Formula, Space group, Method, Lattice constant a [Å], Lattice constant c [Å], ρ [g/cm3], Mean distance to the closest neighbouring atom [Å]
tetragonal In₄CuPd₅, P4/mmm, r2SCAN meta-GGA, 3.226, 15.98, 10.53, 2.770